{"compound": "near-interfacial V_Si center in a Si3N4-on-Si(111) stack", "system": "0.7 Å into Si from interface 1, site bonded to 1 N and 3 Si", "method": "TASK", "remark": "one site in one model; shallow levels aren't counted; a nearby site is lower; a lower state of another sort isn't counted; the defect moves or rebonds away from this site; includes a wider rearrangement of the stack", "charge state of lowest formation energy with EF at the silicon valence band edge [e]": 2, "stable charge q with the Fermi energy at the bottom of the Si conduction band [e]": -1}
{"compound": "gas-phase protolysis Ir(CH2CHCHCH2)Cp + CH3OH → Ir(CH2CHCHCH2)(CH3O) + CpH", "method": "transition-state theory with Eckart tunneling on ωB97M-V//ωB97X-D3(BJ)", "remark": "this method missed its lab check on rates", "log10 P_rxn (per collision, T = 100 °C, high-pressure limit)": -25.8, "log10 P_rxn (per collision, T = 200 °C, high-pressure limit)": -21.4, "log10 P_rxn (per collision, T = 300 °C, high-pressure limit)": -18.5, "log10 P_rxn (per collision, T = 400 °C, high-pressure limit)": -16.5}
{"compound": "Pca2₁ Hf0.5Zr0.5O2 with Mg on 6.25% and Nb on 12.5% of the cation sites", "system": "stress-free, Hf13Zr13Nb4Mg2O64 SQS supercell, one configuration", "method": "LDA", "remark": "not checked against measurements", "unit-cell parameter a [Å]": 5.182, "b-axis length [Å]": 4.966, "unit-cell parameter c [Å]": 4.996}
{"compound": "V_Ga(H)_3 defect near the interface of an Al2O3 overlayer on GaN(0001)", "system": "distance from interface 1 0.8 Å, within GaN, (0001) Ga-face in contact with Al2O3", "method": "HSE06", "remark": "one site in one model; the defect moves or rebonds away from this site; includes a wider rearrangement of the stack; an unsure charge correction; not checked against measurements", "energy released on binding 3 free H atoms at constant charge +4 [eV]": 11.01}
{"compound": "dissociation of adsorbed N2H4 into 2 adsorbed NH2 on Mo(110) with 1.1 preadsorbed C6H6 per nm²", "system": "cell cross-section 1.75 nm^2", "method": "optB88-vdW//rev-vdW-DF2", "remark": "the same calculation in rev-vdW-DF2 missed its lab check on clean surfaces' barriers", "intrinsic activation energy of the surface step, from the adsorbed reactant [eV]": 0.37, "Ea,rev (from separately adsorbed products) [eV]": 3.16}
{"compound": "isolated W adatom on strained Cu(110) (in-plane εxx = εyy = −3%)", "method": "transition-state theory on RPBE with r2SCAN+rVV10's prefactor", "remark": "not checked against measurements; the adatom is metastable, as it's lower once it enters or rearranges the surface; the adatom is partly embedded, or the surface buckles under it; the prefactor is assumed, and may be tenfold off", "rate constant k_hop(25 °C) per path, easiest direction [s⁻¹]": 130000, "rate constant k_hop(100 °C) per path, easiest direction [s⁻¹]": 4.5e+06, "rate constant k_hop(250 °C) per path, easiest direction [s⁻¹]": 2.6e+08, "rate constant k_hop(400 °C) per path, easiest direction [s⁻¹]": 2.5e+09}
{"compound": "pristine Rh(111)", "system": "surface Rh atom (bonded to 9 Rh, and to 2 C of the adsorbate; 0.2 Å above the adsorbate-free surface's top heavy atom) beside intact adsorbed CpH, θ = 1.01 nm⁻²", "method": "r2SCAN+rVV10", "lower end of the Rh–Rh bond-length range [Å]": 2.66, "largest bond length d(Rh–Rh) [Å]": 2.79, "distance from Rh to the nearest C atom of the adsorbate [Å]": 2.13, "Rh-C bond length to adsorbate (max) [Å]": 2.24}
{"compound": "amorphous InGaZnO_x (In/Ga/Zn molar ratio 3/1/1)", "system": "O atom (bonded to 3 In; to 2 In and 1 Zn without the defect; 2.13 Å from the defect) at interstitial H (charge -1; as H on metal; nearest metals Zn at 1.6 Å, In at 1.9 Å, In at 3.0 Å, In at 3.4 Å and In at 3.5 Å)", "method": "HSE06 on r2SCAN geometries", "remark": "such values missed their lab check; a learned potential made the glass; usually not the lowest form at this charge", "¹⁷O quadrupolar coupling constant C_Q [MHz]": 4.24}